Calculated properties

We ran r2SCAN+rVV10 on SnBr2 (space group Pnma) and found that its V/N is 31.3 A^3/atom. When InSb₃Te₆ (space group R3m) is calculated with HSE06+D3, the ρ is 6.93 g/cm³ and the ΔE vs. competing phases is 4 meV per atom.